First-principles data

diamond cubic Si [Fd-3m], In on Si's site next to Sn on Si's site / r²SCAN / relative energy of the most stable configuration found at 3.85 Å separation (q = -1, closest pair set to zero) -0.07 eV / relative energy of the most stable configuration found at 4.52 Å separation (q = -1, closest pair set to zero) -0.16 eV / relative energy of the most stable configuration found at 5.45 Å separation (q = -1, closest pair set to zero) -0.13 eV